Calculated properties

1. reaction Ru(cod)(CO)3(g) + 2 HCHO(g) → Ru(s) + 4 C2H2(g) + 5 CO(g) + 4 H2(g), cod: 1,5-cyclooctadiene: ωB97M(2) with measured sublimation enthalpies (remark: the same calculation in ωB97M-V missed its lab check) 298 K reaction enthalpy 10.69 eV
2. reaction 2 Ir(EtCp)(cod)(g) + 9 Al(CH3)3(g) → Ir2Al9(s) + 57/2 C2H4(g) + 9/2 H2(g), cod: 1,5-cyclooctadiene: ωB97M(2) with measured sublimation enthalpies and rev-vdW-DF2's formation energy of the solid (remark: the same calculation in ωB97M-V missed its lab check) 298 K reaction enthalpy 15.20 eV
3. reaction Ti(N(CH3)2)3Cp(g) + 2 SiCl4(g) + 5 H2(g) → TiSi2(s) + 3 CH3NCH2(g) + 5/2 C2H4(g) + 8 HCl(g): ωB97M(2) with measured sublimation enthalpies and rev-vdW-DF2's formation energy of the solid (remark: the same calculation in ωB97M-V missed its lab check) 298 K reaction enthalpy 9.59 eV
4. the reaction MoO2(acac)2(g) + 11 H2O2(g) → Mo(s) + 10 CO(g) + 18 H2O(g), acac: acetylacetonate: CCSD(T) with measured sublimation enthalpies 298 K reaction enthalpy -29.06 eV
5. reaction 3 Mo(N(CH3)2)4(g) + SiH3CH3(g) → Mo3Si(s) + 12 CH3NCH2(g) + 7 H2(g) + CH4(g): ωB97M(2) with measured sublimation enthalpies and rev-vdW-DF2's formation energy of the solid (remark: the same calculation in ωB97M-V missed its lab check) 298 K reaction enthalpy 5.35 eV
6. the reaction Al(C2H5)3(g) + 1/3 [CuI]3(g) → Cu(s) + Al(C2H5)2I(g) + 1/2 C2H4(g) + 1/2 C2H6(g): ωB97M(2) with measured sublimation enthalpies (remark: the same calculation in ωB97M-V missed its lab check) 298 K reaction enthalpy -0.54 eV
7. reaction PtCl2(CO)2(g) + 2/3 Si3H8(g) → PtSi(s) + SiCl2(g) + 2 CO(g) + 8/3 H2(g): ωB97M-V with measured sublimation enthalpies and rev-vdW-DF2's formation energy of the solid (remark: this method missed its lab check) 298 K reaction enthalpy -1.92 eV
8. reaction Rh(CH2CHCH2)3(g) + 6 chd(g) → Rh(s) + 6 C6H6(g) + 3 CH3CHCH2(g) + 9/2 H2(g), chd: 1,3-cyclohexadiene: CCSD(T) with measured sublimation enthalpies 298 K reaction enthalpy -3.28 eV
9. reaction Ni(EtCp)2(g) + 6 Al(CH3)2Cl(g) → NiAl3(s) + 3 Al(CH3)Cl2(g) + 23/7 cyclo[C(CHCH3)CHCHCHCH](g) + 131/14 H2(g): ωB97M-V with measured sublimation enthalpies and rev-vdW-DF2's formation energy of the solid (remark: this method missed its lab check) 298 K reaction enthalpy 5.39 eV
10. reaction Ir(MeCp)(cod)(g) + 7 N2H4(g) → Ir(s) + 14 HCN(g) + 33/2 H2(g), cod: 1,5-cyclooctadiene: CCSD(T) with measured sublimation enthalpies 298 K reaction enthalpy 10.33 eV
11. reaction NiCp(NO)(g) + 2/3 Si3H8(g) → NiSi2(s) + 1/3 CpH(g) + 2/3 C2H2(g) + HCN(g) + CO(g) + 3 H2(g): ωB97M(2) with measured sublimation enthalpies and rev-vdW-DF2's formation energy of the solid (remark: the same calculation in ωB97M-V missed its lab check) 298 K reaction enthalpy -0.38 eV
12. MoO₂Br₂(g) + 5 SiH₄(g) → MoSi₂(s) + SiBr₂(g) + 2 SiO(g) + 10 H₂(g): ωB97M(2) with measured sublimation enthalpies and rev-vdW-DF2's formation energy of the solid (remark: the same calculation in ωB97M-V missed its lab check) 298 K reaction enthalpy 0.62 eV